{"formula": "Ba8PtAg2", "sg": "C2/m", "xc": "DFT (r2SCAN)", "mean Bader charge (Ba) [e]": 0.70, "mean Bader charge (Pt) [e]": -2.12, "mean Bader charge (Ag) [e]": -1.73}
{"formula": "ZnBeTe2", "sg": "R3m", "xc": "r2SCAN+rVV10", "mean Bader charge (Zn) [e]": 0.57, "mean Bader charge (Be) [e]": 1.55, "mean Bader charge (Te) [e]": -1.06}
{"formula": "Fr3SbH2", "sg": "P-1", "xc": "r2SCAN+rVV10", "mean Bader charge (Fr) [e]": 0.70, "mean Bader charge (Sb) [e]": -0.94, "mean Bader charge (H) [e]": -0.59}
{"formula": "Y3Ni8Ga", "sg": "R3m", "xc": "DFT (r2SCAN)", "mean Bader charge (Y) [e]": 1.54, "mean Bader charge (Ni) [e]": -0.57, "mean Bader charge (Ga) [e]": -0.03}
{"formula": "monoclinic Cr3Se4", "sg": "C2/m", "xc": "DFT (r2SCAN)", "mean Bader charge (Cr) [e]": 1.20, "mean Bader charge (Se) [e]": -0.90}
{"formula": "La2Mn12GaGe11", "sg": "Cm", "xc": "DFT (r2SCAN)", "mean Bader charge (La) [e]": 1.38, "mean Bader charge (Mn) [e]": 0.43, "mean Bader charge (Ga) [e]": -0.18, "mean Bader charge (Ge) [e]": -0.70}
{"formula": "Sc6C2Se3S", "sg": "C2/m", "xc": "DFT (r2SCAN)", "mean Bader charge (Sc) [e]": 1.70, "mean Bader charge (C) [e]": -2.27, "mean Bader charge (Se) [e]": -1.37, "mean Bader charge (S) [e]": -1.54}
{"formula": "Ba2NbO3N", "sg": "Cmcm", "xc": "DFT (r2SCAN)", "mean Bader charge (Ba) [e]": 1.52, "mean Bader charge (Nb) [e]": 2.64, "mean Bader charge (O) [e]": -1.37, "mean Bader charge (N) [e]": -1.58}
{"formula": "Cs2NaAsCl6", "sg": "Fm-3m", "xc": "r2SCAN+rVV10", "mean Bader charge (Cs) [e]": 0.88, "mean Bader charge (Na) [e]": 0.88, "mean Bader charge (As) [e]": 1.39, "mean Bader charge (Cl) [e]": -0.67}
{"formula": "Ba2IrAgN", "sg": "P4/mmm", "xc": "r2SCAN+rVV10", "mean Bader charge (Ba) [e]": 1.24, "mean Bader charge (Ir) [e]": -0.35, "mean Bader charge (Ag) [e]": -0.85, "mean Bader charge (N) [e]": -1.28}
{"formula": "Ba2PdCrO6", "sg": "P-3m1", "xc": "DFT (r2SCAN)", "mean Bader charge (Ba) [e]": 1.65, "mean Bader charge (Pd) [e]": 1.33, "mean Bader charge (Cr) [e]": 1.98, "mean Bader charge (O) [e]": -1.10}
{"formula": "Cu3SeCl2", "sg": "Cc", "xc": "DFT (r2SCAN)", "mean Bader charge (Cu) [e]": 0.61, "mean Bader charge (Se) [e]": -0.59, "mean Bader charge (Cl) [e]": -0.62}
{"formula": "LaAu4Ga", "sg": "Cmcm", "xc": "DFT (r2SCAN)", "mean Bader charge (La) [e]": 1.72, "mean Bader charge (Au) [e]": -0.56, "mean Bader charge (Ga) [e]": 0.52}
{"formula": "NiSnGe", "sg": "Pnma", "xc": "DFT (r2SCAN)", "mean Bader charge (Ni) [e]": -0.41, "mean Bader charge (Sn) [e]": 0.41, "mean Bader charge (Ge) [e]": 0.00}
{"formula": "Rb2CdZnP2", "sg": "P-6m2", "xc": "r2SCAN+rVV10", "mean Bader charge (Rb) [e]": 0.75, "mean Bader charge (Cd) [e]": 0.37, "mean Bader charge (Zn) [e]": 0.46, "mean Bader charge (P) [e]": -1.16}
{"formula": "NaBe4SbO7", "sg": "P6_3mc", "xc": "DFT (r2SCAN)", "mean Bader charge (Na) [e]": 0.90, "mean Bader charge (Be) [e]": 1.76, "mean Bader charge (Sb) [e]": 3.14, "mean Bader charge (O) [e]": -1.58}